Simulation summary

1. Fr2I4Sn (I4/mmm): HISS calculated smallest direct gap 1.689 eV
2. Bi2Sb4Se3Te6 (Cm), 2D form, layer count 1: HSE12s calculated smallest direct gap 1.271 eV, hole mass (harmonic mean over directions) 0.271 m_e
3. (100)-oriented MgS3Zn2 surface (Cmc21), d_slab = 5.8 Å: r2SCAN calculated smallest direct gap 3.690 eV
4. PtS6SnTi (R3), 2D form, layer count 1: LDA calculated smallest direct gap 1.001 eV
5. O6SnSrTe (P312): HISS+SOC calculated smallest direct gap 5.792 eV
6. potassium tribromide (KBr3) (P-1): PBEsol calculated smallest direct gap 1.577 eV
7. (001)-oriented AlHg2KS4 surface (I222), d_slab = 12.7 Å: HSE06 calculated smallest direct gap 2.963 eV
8. (001)-oriented BaLa2O6Sn surface (P21/c), d_slab = 13.1 Å: HISS calculated smallest direct gap 4.293 eV
9. GaAl2As3 (P63mc), (10-10) surface, 6.9 Å film: HSEsol calculated smallest direct gap 2.055 eV
10. (11-20)-oriented Li2Na2P2Sr surface (R-3m), d_slab = 8.8 Å: rev-vdW-DF2 calculated smallest direct gap 0.838 eV
11. (010)-oriented CaGaLiN2 surface (P21/c), d_slab = 3.4 Å: r2SCAN+D4 calculated smallest direct gap 1.916 eV
12. RaO (Fm-3m), (110) surface, 4.0 Å film: HSE06 calculated smallest direct gap 2.687 eV
13. (010)-oriented Pb3SSe2 surface (P21/m), d_slab = 4.3 Å: TASK calculated smallest direct gap 2.758 eV
14. AsSb3Se6 (P21/m), 2D form, 2L: rVV10 calculated smallest direct gap 0.441 eV
15. (100)-oriented CdS3Zn2 surface (Imm2), d_slab = 3.9 Å: HSE06 calculated smallest direct gap 3.581 eV
16. Cl6LaRb3 (C2/m): HSE06 calculated smallest direct gap 6.423 eV